Calculated properties

| crystal | symmetry | system | theory | result | measured |
|---|---|---|---|---|---|
| B3 magnesium telluride | - | temperature: 600, carriers: electrons, doping: 19 | AMSET, without screening, in r²SCAN with spin-orbit coupling | electron mobility at 600 K (AMSET) 55 cm² V⁻¹ s⁻¹; Seebeck coefficient calculated with AMSET at 600 K and an electron concentration of 10¹⁹ cm⁻³ -283 uV/K; (S²σ)_max (n-type, T = 600 K, AMSET) 11.2 μW/(cm K²) | - |
| Bi4Cu3La3 | I-43d | - | strained cells' stresses (r²SCAN) | longitudinal elastic stiffness given to AMSET 126 GPa | - |
| beta-NiMn(111) slab | - | - | r2SCAN meta-GGA | E_vac − E_F 4.02 eV | - |
| Hg2TeO5 | Pna21 | - | r2SCAN meta-GGA | total magnetic moment per atom 0.00 μB/atom | - |
| La2Ba2O5(141) slab | Pnma | - | r2SCAN meta-GGA | ionization potential 3.68 eV | - |
| Tl2S3 (thallic sulfide) | Cmc2_1 | - | HSE06 hybrid DFT | theoretical lowest direct bandgap 1.39 eV | - |
| melilite-type Be2Ho2SiO7 | - | temperature: 300 | HSE06 hybrid DFT | HSE06 lattice thermal conductivity κ_lat in the c direction at 300 K from the phonon Boltzmann equation 8.44 W m⁻¹ K⁻¹ | - |
| ZnIn2Se4 | I-4 | - | HSE06 hybrid DFT | theoretical electronic band gap 1.94 eV | band gap 1.82 eV (defect chalcopyrite, 298 K) |
| Bi2Sr3Ba3N2 | P6_3/mmc | - | HSE06, with r²SCAN's spin-orbit correction | theoretical energy gap of the photodiode's absorbing layer 1.05 eV | - |
| MgAg2GeTe4 | I-42m | - | r2SCAN meta-GGA | D_calc 5.34 g cm⁻³; ΔE vs. competing phases 15 meV/atom; cohesive energy 2.87 eV atom⁻¹ | - |
| SrSiO3 | P-1 | - | r2SCAN meta-GGA | formation energy per atom -3.25 eV atom⁻¹ | SrSiO3 (C2/c): formation enthalpy -371.2 kcal/mol (single crystal, 298 K) |
| In2MgCu2S5 | Cm | - | HSE06 hybrid DFT | theoretical lowest direct bandgap 1.24 eV | - |